First-principles data

At the r²SCAN+rVV10 level, a 6-atom tantalum cluster on the bare (001) face of β-Mo2N (best structure from the search, no reaction with the substrate) (remark: this method missed its lab check; a larger cell may hold a lower, longer shape; rests on an intact structure that is metastable against reacting with the surface; the slab's magnetism may be an artefact) shows an average adatom–adatom binding energy per atom of the cluster, isolated-adatom reference (positive = attractive) of 0.93 eV, a detachment energy of one atom to an isolated adatom of 1.24 eV, an energy per atom relative to the bulk metal of 1.09 eV, an E_b = (E_slab + n E_atom − E_cluster/slab)/n of 7.21 eV, an energy to split into supported clusters of 4 and 2 atoms of 1.65 eV and an energy to split into supported clusters of 3 and 3 atoms of 2.50 eV. According to LAK + Landauer transport, a junction of two fcc Rh(001) electrodes with 6.9 Cl atoms per nm² between them (stacking from bottom to top, close-packed rows parallel) (remark: the same calculation in r2SCAN missed its lab check on sharp joins of pure metals; an idealized interface) has a specific resistance of 0.522 fΩ m², a mean electron reflectivity of 55.7 % and a Landauer conductance per unit cross-sectional area of 1.066 ×10¹⁵ S/m².